Computed values

When the (111) surface plane of ordered Hf0.5Ti0.5Si2 [No. 38] is calculated with r2SCAN, the surface energy is 1.68 J m-2.
When the indium gallium aluminum arsenide In2Ga3AlAs6 [No. 1] is calculated with r2SCAN+rVV10, the ΔHf is -0.43 eV/atom.
When Ni15InAlSi7O32 [No. 8] is calculated with r2SCAN+U, the ΔHf is -2.06 eV/atom.
When TiGe6NbMoF24 [C2/c] is calculated with r2SCAN+U+rVV10, the computed VBM–CBM gap is 2.90 eV.
We ran PBEsol on Ti8Pt8Si7Sb [No. 216] and found that its incompressibility is 175 GPa.
When KTiON [Pca21] is calculated with r2SCANh, the computed minimum vertical gap between the valence and conduction bands is 3.74 eV, the theoretical density is 2.99 g cm⁻³ and the energy relative to competing phases is 17 meV atom⁻¹.
When Mn4Co4Rh4SnSb3 [No. 99] is calculated with r2SCAN, the net magnetization is 1.44 Bohr magnetons per atom.
When LiAlSi2N4 [No. 7] is calculated with a calculation of effective masses (r2SCAN on HSE06's structure, without spin-orbit coupling), the energy separation between the highest and second-highest valence bands at the VBM k-point is 0.08 eV.
We ran r2SCAN+rVV10 on ordered Cs2Hf0.5Ti0.5As2 [No. 23] and found that its ΔHf is -0.84 eV/atom.
When Sr2(CN2)F2 [No. 164] is calculated with r2SCAN+rVV10, the ΔHf is -2.41 eV/atom.
When the titanium tantalum gold boride TiTaAuB [No. 63] is calculated with r2SCAN (remark: with spin-orbit coupling), the energy relative to competing phases is 46 meV atom⁻¹.
We ran r2SCAN on Ti9N7 [C2/m] and found that its ΔHf is -1.79 eV/atom.